Computed values

Calculations on the gas-phase dissociative electron attachment e⁻ + SnMe3Ph → SnMe2Ph⁻ + CH3 with r2SCAN-D4//ωB97X-D3(BJ) (remark: not checked against measurements) yield a thermochemical threshold at 0 K of 0.88 eV. With B2GP-PLYP-D3(BJ)//ωB97X-D3(BJ), we obtain for the gas-phase ion-pair formation e⁻ + TeMe2 → TeMe⁻ + CH3⁺ + e⁻ (remark: not checked against measurements) a thermochemical threshold at 0 K of 10.32 eV. With r2SCAN-D4//ωB97X-D3(BJ), we obtain for the gas-phase dissociative electron attachment e⁻ + TiCl3(OSiMe3) → TiCl3⁻ + OSiMe3 (remark: not checked against measurements) a thermochemical threshold at 0 K of 3.09 eV. Calculations on the gas-phase ion-pair formation e⁻ + W(vinyl)Cl5 → W(vinyl)Cl4⁺ + Cl⁻ + e⁻ with r2SCAN-D4//ωB97X-D3(BJ) (remark: not checked against measurements) yield a thermochemical threshold at 0 K of 6.50 eV. With r2SCAN-D4//ωB97X-D3(BJ), we obtain for the ionizing electron–RhO(OH) collision producing RhO + OH⁺ + 2e in the gas phase (remark: not checked against measurements) a thermochemical threshold at 0 K of 16.28 eV. Calculations on the gas-phase ion-pair formation e⁻ + SnH3(OSiMe3) → SnH3⁻ + OSiMe3⁺ (rearranged) + e⁻ with ωB97M-V//ωB97X-D3(BJ) (remark: not checked against measurements) yield a thermochemical threshold at 0 K of 8.12 eV. Calculations on the gas-phase ion-pair formation e⁻ + LiCp → Li⁺ + Cp⁻ + e⁻ with r2SCAN-D4//ωB97X-D3(BJ) (remark: not checked against measurements) yield a thermochemical threshold at 0 K of 7.17 eV. With B2GP-PLYP-D3(BJ)//ωB97X-D3(BJ), we obtain for the gas-phase dissociative ionization e⁻ + SnMe3(OMe) → SnMe2(OMe) + CH3⁺ + 2 e⁻ (remark: not checked against measurements) a thermochemical threshold at 0 K of 12.64 eV. Calculations on the gas-phase dissociative electron attachment e⁻ + CH2=CMeCOOMe → CH3OC(O)CCH2⁻ + CH3 (parent molecule: methyl methacrylate) with B2GP-PLYP-D3(BJ)//ωB97X-D3(BJ) (remark: not checked against measurements) yield a thermochemical threshold at 0 K of 2.60 eV. With PBE0-D3(BJ)//ωB97X-D3(BJ), we obtain for the gas-phase ion-pair formation e⁻ + AlHEt → AlH⁻ + C2H5⁺ + e⁻ (remark: not checked against measurements) a thermochemical threshold at 0 K of 9.64 eV. With B2GP-PLYP-D3(BJ)//ωB97X-D3(BJ), we obtain for the loss of Br⁻ from BHBr2 on gas-phase electron attachment to leave neutral BHBr (remark: not checked against measurements) a thermochemical threshold at 0 K of 1.11 eV. With PBE0-D3(BJ)//ωB97X-D3(BJ), we obtain for dissociative electron attachment to gas-phase MoCl2(CO)3 producing MoCl2(CO)2⁻ and CO (remark: not checked against measurements; a ground state's spin is unsure) a thermochemical threshold at 0 K of -1.80 eV. With PBE0-D3(BJ)//ωB97X-D3(BJ), we obtain for the gas-phase ion-pair formation e⁻ + AlMe(NMe2)2 → AlMe(NMe2)⁺ + NMe2⁻ + e⁻ (remark: not checked against measurements) a thermochemical threshold at 0 K of 9.61 eV. With PBE0-D3(BJ)//ωB97X-D3(BJ), we obtain for dissociative electron attachment to gas-phase Sb(SiH3)3 producing Sb(SiH3)2⁻ and SiH3 (remark: not checked against measurements) a thermochemical threshold at 0 K of 0.51 eV. With B2GP-PLYP-D3(BJ)//ωB97X-D3(BJ), we obtain for the gas-phase dissociative ionization e⁻ + ZrCl4(PH3) → ZrCl3(PH3)⁺ + Cl + 2 e⁻ (remark: not checked against measurements) a thermochemical threshold at 0 K of 11.13 eV. With B2GP-PLYP-D3(BJ)//ωB97X-D3(BJ), we obtain for the gas-phase ion-pair formation e⁻ + WHF4 → WHF3⁺ + F⁻ + e⁻ (remark: not checked against measurements) a thermochemical threshold at 0 K of 10.16 eV. With r2SCAN-D4//ωB97X-D3(BJ), we obtain for the ionizing electron–MoOCl(OH) collision producing MoOCl + OH⁺ + 2e in the gas phase (remark: not checked against measurements) a thermochemical threshold at 0 K of 17.52 eV. With B2GP-PLYP-D3(BJ)//ωB97X-D3(BJ), we obtain for gas-phase InCl2⁺ production via e⁻ + InCl2(AsH3) → InCl2⁺ + AsH3 + 2e⁻ (remark: not checked against measurements) a thermochemical threshold at 0 K of 8.55 eV. Calculations on the gas-phase dissociative ionization e⁻ + IrCl2(NH2) → IrCl(NH2) + Cl⁺ + 2 e⁻ with r2SCAN-D4//ωB97X-D3(BJ) (remark: not checked against measurements; includes a large, rough spin-orbit shift; a ground state's spin is unsure) yield a thermochemical threshold at 0 K of 16.31 eV. Calculations on the loss of F⁻ from AlHF2 on gas-phase electron attachment to leave neutral AlHF with B2GP-PLYP-D3(BJ)//ωB97X-D3(BJ) (remark: not checked against measurements) yield a thermochemical threshold at 0 K of 3.38 eV. With B2GP-PLYP-D3(BJ)//ωB97X-D3(BJ), we obtain for the gas-phase dissociative ionization e⁻ + MoCl2(OMe) → MoCl2⁺ + OCH3 + 2 e⁻ (remark: not checked against measurements) a thermochemical threshold at 0 K of 12.53 eV. With r2SCAN-D4//ωB97X-D3(BJ), we obtain for the gas-phase dissociative ionization e⁻ + InMe2(NC4H8) → InMe(NC4H8) + CH3⁺ + 2 e⁻ (ligand: pyrrolidino) (remark: not checked against measurements) a thermochemical threshold at 0 K of 12.59 eV. Calculations on the gas-phase dissociative ionization e⁻ + RhCp(CO)(CNMe) → RhCp(CNMe) + CO⁺ + 2 e⁻ (CNMe: methyl isocyanide) with ωB97M-V//ωB97X-D3(BJ) (remark: not checked against measurements; a ground state's spin is unsure) yield a thermochemical threshold at 0 K of 16.43 eV. With r2SCAN-D4//ωB97X-D3(BJ), we obtain for the gas-phase ion-pair formation e⁻ + AlF2I → AlFI⁺ + F⁻ + e⁻ (remark: not checked against measurements) a thermochemical threshold at 0 K of 11.01 eV.